Task: estimate the r2SCAN meta-GGA result for Ho2RuB6 (Pbam, orthorhombic).
Answer: interband ε2 (3 eV) 16 and interband ε2 (5 eV) 8.9

Task: estimate the r2SCAN meta-GGA result for Zr2Ag (I4/mmm, tetragonal).
Answer: interband ε2 (0.5 eV) 38, interband ε2 (0.75 eV) 41, interband ε2 (1 eV) 31, interband ε2 (1.25 eV) 28, interband ε2 (1.5 eV) 33 and interband ε2 (2 eV) 25

Q: What does r2SCAN meta-GGA give for YNi2B2C (yttrium nickel borocarbide) (I4/mmm, tetragonal)?
A: The interband ε2 (3 eV) is 11 and the interband ε2 (5 eV) is 6.2.

Task: estimate the r2SCAN meta-GGA result for LaSc3Ga4 (Pmma).
Answer: interband ε2 (3 eV) 14 and interband ε2 (5 eV) 8.0

Task: estimate the r2SCAN meta-GGA result for Ca2Ni3Cu4 (Fmmm, orthorhombic).
Answer: interband ε2 (0.5 eV) 83, interband ε2 (0.75 eV) 55, interband ε2 (1 eV) 36, interband ε2 (1.25 eV) 29, interband ε2 (1.5 eV) 26 and interband ε2 (2 eV) 16

Q: What does r2SCAN meta-GGA give for Ta4VRu3 (Pmmm, orthorhombic)?
A: The interband ε2 (3 eV) is 22 and the interband ε2 (5 eV) is 15.

Q: What does r2SCAN meta-GGA give for La2Rh6P (Fm-3m, cubic)?
A: The interband ε2 (3 eV) is 17 and the interband ε2 (5 eV) is 12.

Task: estimate the r2SCAN meta-GGA result for Mg2ZrPt (Cmcm).
Answer: interband ε2 (0.5 eV) 63, interband ε2 (0.75 eV) 49, interband ε2 (1 eV) 35, interband ε2 (1.25 eV) 29, interband ε2 (1.5 eV) 22 and interband ε2 (2 eV) 13

Q: What does r2SCAN meta-GGA give for SrCoGa5 (P4/mmm, tetragonal)?
A: The interband ε2 (0.5 eV) is 41, the interband ε2 (0.75 eV) is 30, the interband ε2 (1 eV) is 36, the interband ε2 (1.25 eV) is 39, the interband ε2 (1.5 eV) is 31 and the interband ε2 (2 eV) is 35.

Task: estimate the r2SCAN meta-GGA result for Ni9RuAl2 (P4/mmm, tetragonal).
Answer: interband ε2 (0.5 eV) 58, interband ε2 (0.75 eV) 54, interband ε2 (1 eV) 50, interband ε2 (1.25 eV) 49, interband ε2 (1.5 eV) 43 and interband ε2 (2 eV) 27

Q: What does r2SCAN meta-GGA give for Au4SnP10 (R3m, rhombohedral)?
A: The interband ε2 (0.5 eV) is 0.05, the interband ε2 (0.75 eV) is 0.27, the interband ε2 (1 eV) is 1.7, the interband ε2 (1.25 eV) is 6.3, the interband ε2 (1.5 eV) is 9.9 and the interband ε2 (2 eV) is 10.

Task: estimate the r2SCAN meta-GGA result for Cu3In (I4/mmm, tetragonal).
Answer: interband ε2 (0.5 eV) 14, interband ε2 (0.75 eV) 2.6, interband ε2 (1 eV) 1.1, interband ε2 (1.25 eV) 0.69, interband ε2 (1.5 eV) 1.2 and interband ε2 (2 eV) 6.1

Task: estimate the r²SCAN+rVV10 result for La4As2PSe (P2/m, monoclinic).
Answer: interband ε2 (3 eV) 6.8 and interband ε2 (5 eV) 7.7

Q: What does r2SCAN meta-GGA give for CaNiIrGa2 (I-4m2, tetragonal)?
A: The interband ε2 (0.5 eV) is 60, the interband ε2 (0.75 eV) is 27, the interband ε2 (1 eV) is 23, the interband ε2 (1.25 eV) is 27, the interband ε2 (1.5 eV) is 21 and the interband ε2 (2 eV) is 20.

Task: estimate the r2SCAN meta-GGA result for Ca2RhZn6 (P-3m1, trigonal).
Answer: interband ε2 (0.5 eV) 89, interband ε2 (0.75 eV) 73, interband ε2 (1 eV) 43, interband ε2 (1.25 eV) 39, interband ε2 (1.5 eV) 28 and interband ε2 (2 eV) 17

Task: estimate the r2SCAN meta-GGA result for ScTaNi4Al2 (P4/mmm).
Answer: interband ε2 (0.5 eV) 56, interband ε2 (0.75 eV) 40, interband ε2 (1 eV) 28, interband ε2 (1.25 eV) 17, interband ε2 (1.5 eV) 12 and interband ε2 (2 eV) 12

Q: What does r2SCAN meta-GGA give for Ba2Zn3In4Ga (P-4m2)?
A: The interband ε2 (3 eV) is 14 and the interband ε2 (5 eV) is 4.6.

Q: What does r2SCAN meta-GGA give for ScMnCoGe2 (I-4m2)?
A: The interband ε2 (0.5 eV) is 34, the interband ε2 (0.75 eV) is 29, the interband ε2 (1 eV) is 36, the interband ε2 (1.25 eV) is 26, the interband ε2 (1.5 eV) is 19 and the interband ε2 (2 eV) is 17.

Task: estimate the r2SCAN meta-GGA result for LaPtGa3 (I-4m2, tetragonal).
Answer: interband ε2 (3 eV) 12 and interband ε2 (5 eV) 8.8

Task: estimate the r2SCAN meta-GGA result for AgGa2Sn2 (P4/mbm).
Answer: interband ε2 (3 eV) 9.8 and interband ε2 (5 eV) 2.6

Q: What does r2SCAN meta-GGA give for La2Ir3Ga (R-3m, rhombohedral)?
A: The interband ε2 (3 eV) is 19 and the interband ε2 (5 eV) is 8.9.

Task: estimate the r2SCAN meta-GGA result for Sr2La4Sn3O2 (I4/mmm, tetragonal).
Answer: interband ε2 (0.5 eV) 20, interband ε2 (0.75 eV) 17, interband ε2 (1 eV) 12, interband ε2 (1.25 eV) 13, interband ε2 (1.5 eV) 11 and interband ε2 (2 eV) 10

Task: estimate the r2SCAN meta-GGA result for Hf3Ga3Al (Cmcm, orthorhombic).
Answer: interband ε2 (3 eV) 13 and interband ε2 (5 eV) 12

Q: What does r2SCAN meta-GGA give for RuCuZn2 (Fm-3m, cubic)?
A: The interband ε2 (3 eV) is 10 and the interband ε2 (5 eV) is 7.2.